CrRuN$_{2}$ [P3m1] / PET-OMat-S (machine-learned potential) / enthalpy of formation -0.09 eV atom⁻¹